DFT results

Task: estimate the r2SCAN result for tetragonal Ru2Be3 (P4/mbm).
Answer: lightness (L*) 76, a* 5, colour coordinate b* 3 and C* value in CIELAB color space 6

Q: What does r2SCAN give for orthorhombic La3Cu4Ge4 (Immm)?
A: The lightness (L*) is 75, the a* is 0.00, the colour coordinate b* is -2 and the C* value in CIELAB color space is 2.

Task: estimate the r2SCAN result for AgAu8Ga6 (R-3).
Answer: lightness (L*) 89, a* 2, colour coordinate b* 3 and C* value in CIELAB color space 4

Task: estimate the r2SCAN result for tetragonal MgRhCu2 (I-4m2).
Answer: lightness (L*) 79, a* 2, colour coordinate b* -1 and C* value in CIELAB color space 2

Q: What does r2SCAN give for tetragonal YNiBN (P4/nmm)?
A: The lightness (L*) is 65, the a* is -7, the colour coordinate b* is 2 and the C* value in CIELAB color space is 7.

Q: What does r2SCAN give for monoclinic Ba3Pd4Al2 (C2/m)?
A: The lightness (L*) is 76, the a* is 1, the colour coordinate b* is 7 and the C* value in CIELAB color space is 7.

Q: What does r2SCAN give for tetragonal Sc2CrAuC (P4/mmm)?
A: The lightness (L*) is 71, the a* is -1, the colour coordinate b* is 3 and the C* value in CIELAB color space is 4.

Q: What does r2SCAN give for Sc2PTe (R-3m)?
A: The lightness (L*) is 64, the a* is 3, the colour coordinate b* is 1 and the C* value in CIELAB color space is 3.